r2SCAN+rVV10 run on monoclinic (P21/c) Hf0.5Zr0.5O2 with Pb on 3.12% of the cation sites and compensating vacancies on 1.56% of the O sites, stress-free, one quasi-random Zr16Hf15PbO63 cell finished: effective coordination number of Pb = 5.5, mean bond length of Pb = 2.397 Å, effective coordination number of Hf = 6.7, mean bond length of Hf = 2.125 Å, effective coordination number of Zr = 6.6, mean bond length of Zr = 2.140 Å
r2SCAN+rVV10 run on ZrCp(NMe2)3 adsorbed on Si(111), with one CH3 on each top Si atom, coverage 0.87 per nm², intact finished: shortest nonbonded distance from adsorbate H to surface H = 2.27 Å, largest change in Zr-C bond length on adsorption = -0.053 Å, largest change in Zr-N bond length on adsorption = 0.027 Å
CCSD(T)//PBE0-D3(BJ) run on gas-phase reaction HfF3Cl → HfF2Cl + F (remark: not checked against measurements) finished: bond dissociation enthalpy at 298 K = 671.8 kJ/mol
r2SCAN on r2SCAN+rVV10 geometries run on Ru(0001), with a full layer of H in fcc hollows, surface Ru atom (bonded to 2 H and 9 Ru, and to O of the adsorbate; 0.1 Å above the adsorbate-free surface's top heavy atom; one of 3 alike) beside reacted O3 (split into H2O2 (with H2 from the slab, on Ru) and O (on Ru)), coverage 0.99 per nm² (remark: other products may be lower) finished: Bader charge of Ru (ground state) = 0.34 e, Bader charge of Ru (with the core hole, counting its charge) = 0.01 e, range of the initial-state Ru 3d5/2 shifts over the like atoms (highest less lowest) = 0.19 eV
RPBE run on aluminum (space group Fm-3m, #225), N_i center (remark: not checked against measurements) finished: formation energy relative to that of N's most stable site = 0.00 eV
r2SCAN on r2SCAN+rVV10 geometries run on t-HfO2 (101) slab in vacuum (P42/nmc, 5 cation layers), indexing cell 3.6 Å × 3.6 Å × 5.2 Å, H2O uptake of 6 per 45 Å² per side (remark: not checked against measurements) finished: energy relative to the bulk monoclinic (P21/c) phase and free H2O at 0 K = -81.3 meV per cation, energy of the crystal that it was cut from relative to the bulk monoclinic (P21/c) phase = 147.5 meV per cation
optB88-vdW on rev-vdW-DF2 geometries run on clean copper (111) surface, ordered monolayer of the phosphonic acid C11H23O3P (R-PO(OH)2 → RPO3H* + ½ H2, R = undec-10-enyl), coverage 4.55 molecules nm⁻², 1 per surface cell (remark: this kind of calculation missed its lab check; such changes were mostly too negative; noisy by about 0.05 eV) finished: change in work function on coating = -0.62 eV
G0W0 from r2SCAN + r2SCAN relaxation energies run on zinc-blende GeSi (space group F-43m), Ba on Si's site (remark: a charge may not be stable; not converged with the cell's size; not checked against measurements) finished: transition level above valence band (-1/-2) = 1.14 eV
optB88-vdW//r2SCAN+rVV10 run on clean TiN(100), (diethylamino)trimethylsilane adsorbed, surface cell area 1.16 nm² (remark: not checked against measurements) finished: molecular adsorption energy (negative if bound) = -1.00 eV
HSE06 (relaxed in HSE06) run on interstitial H in amorphous In-Ga-Zn-O with an In:Ga:Zn atomic ratio of 5:1:6, 162-atom model no. 6 (remark: a learned potential made the glass; not checked against measurements; the RPA puts such levels lower in energy) finished: transition level below conduction band (+1/-1, between each charge's most stable site, counting only the hydride at -1) = -0.92 eV, transition level below conduction band (+1/-1, between each charge's most stable site) = -0.70 eV
RPBE run on a single Rh adatom at a B step (with a triangular microfacet), with Ni in every second site of its edge, of Rh(111) (remark: the program warned about an electronic state; functionals disagree on its spin; the slab's magnetism may be an artefact; the added element's arrangement is assumed) finished: energy at the step's foot relative to the terrace = -0.731 eV
PBE0-D3(BJ) run on gaseous P(SMe)3 finished: dipole moment = 0.74 D, HOMO energy = -6.47 eV, calculated HOMO-LUMO gap = 5.80 eV, zero-point energy = 312.3 kJ/mol, standard entropy at 298 K = 451 J/(mol K), harmonic wavenumber of the strongest infrared band = 3061 cm-1
ωB97X-D3(BJ) run on reactant complex of the gas-phase ligand exchange Si(CH3)3(N(CH3)2) + Zn(C2H5)2 → Si(CH2CH3)(CH3)2(N(CH3)2) + Zn(C2H5)(CH3), S = 0 finished: Zn-C distance (bond that the reaction forms) = 3.17 Å, Zn-C Mayer bond order (bond that the reaction forms) = 0.04
transition-state theory on rev-vdW-DF2//r2SCAN+rVV10 run on step-and-terrace 4H-SiC(000-1) surface, H-covered, with a step height of one bilayer, reaction CH3(g) + H* → CH4(g) (abstraction by a radical) at a surface Si atom at a step's edge, 2.62 nm² supercell (remark: r2SCAN+rVV10 missed its lab check on barriers) finished: log10 of the rate of crossing the barrier in s⁻¹ (from the gas at 1 Torr, per free site, 1100 °C) = 4.3, log10 of the rate of crossing the barrier in s⁻¹ (from the gas at 1 Torr, per free site, 1350 °C) = 4.4, log10 of the rate of crossing the barrier in s⁻¹ (from the gas at 1 Torr, per free site, 1600 °C) = 4.5
HSE06 on r2SCAN geometries run on amorphous In-Ga-Zn oxide (In:Ga:Zn = 3:1:2), Ga atom (bonded to 5 O; 3.95 Å from the defect) at an O vacancy holding one H (charge -1; as H on metal; the missing O was bonded to 2 In, 1 Ga and 1 Zn; nearest metals Zn at 1.9 Å, Ga at 2.0 Å, In at 2.1 Å, In at 2.4 Å and Ga at 3.4 Å) (remark: such values missed their lab check; a learned potential made the glass; it may ionize in a larger cell; metals trap two of the electrons, and in HSE06 such forms are almost never as stable as charge +1) finished: quadrupole coupling C_Q of ⁷¹Ga = -23.7 MHz
r2SCAN+rVV10 run on Sn-doped polar orthorhombic HfO2 (Pca2₁) with Sn on 6.25% of cation sites, zero stress, one Hf30Sn2O64 special quasirandom structure (SQS) finished: volume per cation site = 33.12 Å³, mean polar displacement of the anions from their fluorite sites = 0.281 Å
r2SCAN+rVV10 run on metal–ferroelectric–metal stack (P4mm BaTiO3 (001) film, RhAl (001) electrodes with Rh termination, short-circuited), 17 cation-containing layers, TiO2 facing the electrodes, RhAl of CsCl type strained into registry with the film, atomically abrupt, monodomain (remark: not checked against measurements; the electrode is strained by up to 5.7%) finished: out-of-plane strain in the film's middle (relative to the bulk at the same in-plane lattice) = -0.6 %
DFT-PBEsol run on Ru_3 cluster adsorbed on W(110), non-reacted adsorption configuration (remark: the same calculation in r2SCAN+rVV10 missed its lab check) finished: energy of the heaped or upright form less the flat-lying form = 3.85 eV
r2SCAN on r2SCAN+rVV10 geometries run on clean C54-TiSi2(001), C atom (in C4F3; bonded to 2 C, and to Si and Ti of the surface) of reacted hexafluorobutadiene (split into C4F3 (on Si and Ti) and 3 × F (on Ti)), at a coverage of 0.64/nm² (remark: the thin slab distorts; the surface is metastable, as it has a lower form; other products may be lower) finished: Bader charge of C (ground state) = -0.68 e, Bader charge of C (with the core hole, counting its charge) = -1.58 e, adsorbate's gain of Bader electrons with the core hole (which overstates the charge transfer) = 0.87
r2SCAN on r2SCAN+rVV10 geometries run on bare Mo(110) surface, intact adsorbed (benzene)(1,3-cyclohexadiene)ruthenium, at a coverage of 0.89/nm² (remark: partly dissociated, with a bond stretched by over 18%) finished: work function with the adsorbate = 3.31 eV
PBEsol (partly with r2SCAN force constants) + Boltzmann transport (3- and 4-phonon scattering) run on zinc blende indium(III) arsenide (space group F-43m, #216) (remark: the host's gap nearly or wholly closes in this functional; only informally compared with measurements) finished: lattice thermal conductivity at 300 K (isotopically pure) = 20.9 W/(m K)
binary-encounter-Bethe (BEB) theory on Hartree-Fock orbitals with an ωB97M-V threshold run on gaseous ZrCl3(NMe2), name: trichloro(dimethylamido)zirconium (remark: not checked against measurements; Hartree-Fock's electronic state may differ from DFT's) finished: electron-impact ionization rate coefficient (Maxwellian electrons, kT = 2 eV) = 3.5e-16 m³/s, electron-impact ionization rate coefficient (Maxwellian electrons, kT = 3 eV) = 3.2e-15 m³/s, electron-impact ionization rate coefficient (Maxwellian electrons, kT = 5 eV) = 2.3e-14 m³/s, electron-impact ionization rate coefficient (Maxwellian electrons, kT = 10 eV) = 1.3e-13 m³/s
B2GP-PLYP-D3(BJ)//ωB97X-D3(BJ) run on gaseous Sc(NH2), name: amidoscandium (remark: not checked against measurements; spin-contaminated; not a one-electron transition, so may not be a spectrum's first strong band) finished: vertical ionization energy = 6.18 eV
ωB97M-V//ωB97X-D3(BJ) run on gas-phase dissociation SiMe(OH)3 → Si(OH)3 + CH3 (remark: not checked against measurements) finished: bond dissociation energy at 0 K = 4.22 eV
PBE0-D3(BJ)/SMD//B3LYP-D4 run on the aqueous reaction NH3 + Ge(OH)2(GeH3)2 → GeH4 + Ge(OH)2(NH2)(GeH3), undissociated molecules at 1 mol/L in pure water, no explicit solvent (remark: checked against only a few measurements) finished: Gibbs energy of reaction at 25 °C = 14.1 kJ/mol
r2SCAN+rVV10 run on Si2H6 adsorbed on the (0001) face of β-Si3N4 carrying 6.0 × 10¹⁴ cm⁻² OH and 6.0 × 10¹⁴ cm⁻² NH, undissociated, 0.67 molecules/nm² (remark: the surface is metastable, as it has a lower form) finished: shortest nonbonded distance from adsorbate Si to surface O = 3.28 Å, largest change in Si-Si bond length on adsorption = 0.005 Å, largest change in Si-H bond length on adsorption = -0.004 Å
ωB97X-D3(BJ) run on gaseous Ir(MeCp)(C2H4)2⁻, doublet, anion of: bis(ethylene)(methylcyclopentadienyl)iridium (remark: the ion is at best metastable) finished: Hirshfeld charge on the Ir atom = 0.16 e, Hirshfeld charge on the methylcyclopentadienyl ligand = -0.47 e, Hirshfeld charge on each ethylene ligand = -0.35 e, Hirshfeld spin population on the Ir atom = 0.51, Hirshfeld spin population on the methylcyclopentadienyl ligand = 0.29, Hirshfeld spin population on each ethylene ligand = 0.10
PBE0-D3(BJ)//ωB97X-D3(BJ) run on gas-phase dissociation MoCp2(OH)2 → MoCp(OH)2 + Cp (remark: not checked against measurements; a ground state's spin is unsure) finished: bond dissociation energy at 0 K = 2.41 eV
binary-encounter-Bethe (BEB) theory on Hartree-Fock orbitals with an ωB97M-V threshold run on gaseous N2F2, name: difluorodiazene (remark: not checked against measurements) finished: total electron-impact ionization cross section at 200 eV = 4.40 Å², total electron-impact ionization cross section at 500 eV = 2.93 Å², total electron-impact ionization cross section at 1000 eV = 1.87 Å²
scalar-relativistic MP2 run on isolated neutral H–Sn diatomic system, lowest-energy electronic solution found, vs. two non-interacting atoms (remark: not checked against measurements) finished: interaction energy (0.6 Å apart) = 67.03 eV, interaction energy (0.7 Å apart) = 40.87 eV, interaction energy (0.8 Å apart) = 25.56 eV, interaction energy (0.9 Å apart) = 15.56 eV, interaction energy (1 Å apart) = 8.980 eV, interaction energy (1.1 Å apart) = 4.634 eV
rev-vdW-DF2 run on solid Ag(C10H10F7O2)(PEt3) (C10H10F7O2 has SMILES CC(C)(C)C(=O)C=C([O-])C(F)(F)C(F)(F)C(F)(F)F), molecular crystal, space group Pbcn, 8 formula units per primitive cell finished: density = 1.648 g/cm³, shortest lattice constant = 15.393 Å, middle lattice constant = 16.091 Å, longest lattice constant = 16.965 Å
RPBE ΔSCF on r2SCAN+rVV10 geometries run on clean RuAl(110), C atom (bonded to H, 2 C and Ru, and to Ru of the surface; one of 2 alike) of intact adsorbed (benzene)(1,3-cyclohexadiene)ruthenium, at a coverage of 1.00/nm² (remark: its lab check passed, but had no case like this; partly dissociated, with a bond stretched by over 18%; at best metastable, as a reacted form is lower) finished: core-level C 1s binding energy (from the Fermi level, calibrated to one measured line) = 285.01 eV